Formula  Symmetry  Method  Remark  Energy of mixing from InN and GaN in the F-43m structure [meV/atom]
tetragonal InGaN2  P-4m2  PBE0  doubtful: it includes the strain energy of another functional's geometry  51.43